According to r2SCAN+rVV10, SrHgPaBr6 (P-31c) has an EFG V_zz (Hg) of 0.54 ×10²¹ V/m² and a Hg-site field-gradient asymmetry parameter of 0.00.

At the DFT-r2SCAN level, PtCu2Au (Cmmm) shows an EFG V_zz (Pt) of 10.0 ×10²¹ V/m² and a Pt-site field-gradient asymmetry parameter of 0.63.

At the DFT-r2SCAN level, Hf2PtAl3 (R-3m) shows an EFG V_zz (Hf) of -4.50 ×10²¹ V/m², an abs(C_Q) for Hf of 366 MHz, a highest nuclear quadrupole resonance frequency of hafnium of 78.5 MHz, an EFG V_zz (Pt) of 12.1 ×10²¹ V/m² and a Pt-site field-gradient asymmetry parameter of 0.00.

At the DFT-r2SCAN level, PtAl3 (P21/m) shows an EFG V_zz (Pt) of -12.9 ×10²¹ V/m² and a Pt-site field-gradient asymmetry parameter of 0.58.

According to r2SCAN+rVV10, Ca2Au2Bi (Cmmm) has an EFG V_zz (Au) of 28.2 ×10²¹ V/m² and an Au-site field-gradient asymmetry parameter of 0.29.

At the DFT-r2SCAN level, CrPt2Sn4 (R-3m) shows an EFG V_zz (Pt) of -3.84 ×10²¹ V/m² and a Pt-site field-gradient asymmetry parameter of 0.00.

According to DFT-r2SCAN, TaPt3Al2 (P4/mmm) has an EFG V_zz (Ta) of 5.93 ×10²¹ V/m², an abs(C_Q) for Ta of 455 MHz and a highest nuclear quadrupole resonance frequency of tantalum of 97.4 MHz.

According to DFT-r2SCAN, Sc3Au2In3 (P-62m) has an EFG V_zz (Au) of 7.37 ×10²¹ V/m² and an Au-site field-gradient asymmetry parameter of 0.00.

According to DFT-r2SCAN, Rh2Pt2Zn (C2/m) has an EFG V_zz (Pt) of 2.12 ×10²¹ V/m² and a Pt-site field-gradient asymmetry parameter of 0.34.

According to DFT-r2SCAN, SrMg2Au2 (I4/mmm) has an EFG V_zz (Au) of -17.0 ×10²¹ V/m².

At the DFT-r2SCAN level, Sc4Cu2AuAl (R-3m) shows an EFG V_zz (Au) of 2.01 ×10²¹ V/m² and an Au-site field-gradient asymmetry parameter of 0.00.

At the DFT-r2SCAN level, Sr2AuGa3Al4 (P-4m2) shows an EFG V_zz (Au) of -19.1 ×10²¹ V/m² and an Au-site field-gradient asymmetry parameter of 0.00.

At the DFT-r2SCAN level, YRhPt2Si2 (P-3m1) shows an EFG V_zz (Rh) of -0.55 ×10²¹ V/m², an EFG V_zz (Pt) of 2.85 ×10²¹ V/m² and a Pt-site field-gradient asymmetry parameter of 0.00.

According to r2SCAN+rVV10, BaAu2Bi2 (I4/mmm) has an EFG V_zz (Au) of -24.5 ×10²¹ V/m² and an Au-site field-gradient asymmetry parameter of 0.00.

According to DFT-r2SCAN, HfRuPtGa (I-4m2) has an EFG V_zz (Pt) of 14.2 ×10²¹ V/m² and a Pt-site field-gradient asymmetry parameter of 0.00.

At the DFT-r2SCAN level, Zr3Ni2IrZn3 (P-62m) shows an EFG V_zz (Ir) of 23.8 ×10²¹ V/m², an Ir-site field-gradient asymmetry parameter of 0.00, an abs(C_Q) for Ir of 469 MHz and a highest nuclear quadrupole resonance frequency of iridium of 234 MHz.

According to DFT-r2SCAN, K2Sm2IrO7 (R-3c) has an EFG V_zz (Ir) of 7.46 ×10²¹ V/m² and an Ir-site field-gradient asymmetry parameter of 0.03.

According to DFT-r2SCAN, SrAuTeO6 (C2) has an EFG V_zz (Au) of -9.64 ×10²¹ V/m² and an Au-site field-gradient asymmetry parameter of 0.72.

At the DFT-r2SCAN level, Sc4Ir2Pt (R-3m) shows an EFG V_zz (Ir) of -1.94 ×10²¹ V/m², an Ir-site field-gradient asymmetry parameter of 0.00, an abs(C_Q) for Ir of 38.4 MHz, a highest nuclear quadrupole resonance frequency of iridium of 19.2 MHz, an EFG V_zz (Pt) of -2.51 ×10²¹ V/m² and a Pt-site field-gradient asymmetry parameter of 0.00.

At the DFT-r2SCAN level, IrPd3B2 (Pm) shows an EFG V_zz (Ir) of -12.4 ×10²¹ V/m², an Ir-site field-gradient asymmetry parameter of 0.30, an abs(C_Q) for Ir of 244 MHz and a highest nuclear quadrupole resonance frequency of iridium of 124 MHz.

According to DFT-r2SCAN, Ba2PtSn6 (P-3m1) has an EFG V_zz (Pt) of -16.4 ×10²¹ V/m² and a Pt-site field-gradient asymmetry parameter of 0.00.

According to DFT-r2SCAN, Sr2MgIr2 (Immm) has an EFG V_zz (Ir) of -16.4 ×10²¹ V/m², an Ir-site field-gradient asymmetry parameter of 0.64, an abs(C_Q) for Ir of 324 MHz and a highest nuclear quadrupole resonance frequency of iridium of 173 MHz.

According to DFT-r2SCAN, LaAu3Si (I4mm) has an EFG V_zz (Si) of 0.52 ×10²¹ V/m².

At the DFT-r2SCAN level, AuHf4N3 (P63/mmc) shows an EFG V_zz (Au) of -52.1 ×10²¹ V/m², an Au-site field-gradient asymmetry parameter of 0.00, an abs(C_Q) for Au of 690 MHz and a highest nuclear quadrupole resonance frequency of gold of 345 MHz.